Computed values

| Compound | Symmetry | Case | Method | Remark | Substitution energy [eV] |
|---|---|---|---|---|---|
| Sn3GeSe4 | Pm, no. 6 | tellurium dopant on a selenium site (site 1 of 4), 1 out of 16 | HSE | doubtful: it includes the strain energy of another functional's geometry | 0.33 |